Computed values

clean (110) surface of molybdenum, MoOCl4 adsorbed on a full inhibitor layer of butanethiol (bound by BuSH → C4H9S* + ½ H2; 5.9 per nm²), less one molecule per cell,, 1.54 nm² surface unit cell; rev-vdW-DF2//r²SCAN+rVV10 (remark: not checked against measurements; its electronic state is in doubt; the inhibitors move aside, over an unknown barrier); molecular ΔE_ads (negative for binding): -4.45 eV
pristine TiN(100), bis(tert-butylimido)bis(dimethylamido)molybdenum adsorbed on a full inhibitor layer of butylphosphonic acid (bound by BuPO3H2 → PC4H10O3* + ½ H2; 5.6 per nm²), less one molecule per cell,, 1.78 nm² surface unit cell; optB88-vdW//r²SCAN+rVV10 (remark: not checked against measurements); molecular ΔE_ads (negative for binding): -1.06 eV
clean (111) surface of copper, H2 adsorbed on a full inhibitor layer of ethanol (bound by EtOH → C2H5O* + ½ H2; 4.7 per nm²), 1.48 nm² surface unit cell; r²SCAN+rVV10 (remark: this method missed its lab check on layers' densities and losses); molecular ΔE_ads (negative for binding): -0.02 eV
clean (110) surface of tungsten, HfCl4 adsorbed on a full inhibitor layer of benzenethiol (bound by PhSH → C6H5* + S* + ½ H2; 2.0 per nm²), less one molecule per cell,, 1.48 nm² surface unit cell; optB88-vdW//r²SCAN+rVV10 (remark: not checked against measurements); molecular ΔE_ads (negative for binding): -2.38 eV
bare Ru(0001), tetrakis(ethylmethylamido)hafnium adsorbed on a full inhibitor layer of butylphosphonic acid (bound by BuPO3H2 → PC4H10O3* + ½ H2; 5.7 per nm²), 1.57 nm² cell; rev-vdW-DF2//r²SCAN+rVV10 (remark: not checked against measurements; the reference layer relaxed to a lower form); molecular ΔE_ads (negative for binding): -0.59 eV
SiOCH, modeled as methylated amorphous SiO₂ with 2.8 Si-CH₃ and 1.4 OH per nm², tetrakis(dimethylamido)titanium adsorbed, 1.45 nm² surface unit cell; rev-vdW-DF2//r²SCAN+rVV10 (remark: not checked against measurements; one patch of a glass that a learned potential made; the slab may have a lower form); molecular ΔE_ads (negative for binding): -0.88 eV
amorphous WO₃ with 4.1 × 10¹⁴ OH/cm² (model of W native oxide), bis(ethylcyclopentadienyl)ruthenium adsorbed on a full inhibitor layer of (dimethylamino)trimethylsilane (bound by SiMe3(NMe2) + H* → SiC3H9* + C2H7N; 2.7 per nm²), less one molecule per cell,, 1.46 nm² surface unit cell; rev-vdW-DF2//r²SCAN+rVV10 (remark: not checked against measurements; one patch of a glass that a learned potential made); molecular ΔE_ads (negative for binding): -0.80 eV
amorphous Si₃N₄ with surface densities of 4.3 NH₂ and 4.3 NH per nm², (ethylcyclopentadienyl)(pyrrolyl)ruthenium adsorbed on a full inhibitor layer of acetylacetone (enol) (bound by Hacac + NH2* → C5H7O2* + NH3; 3.4 per nm²), less one molecule per cell,, 1.16 nm² surface unit cell; rev-vdW-DF2//r²SCAN+rVV10 (remark: not checked against measurements; one patch of a glass that a learned potential made; the slab has a lower form); molecular ΔE_ads (negative for binding): -0.72 eV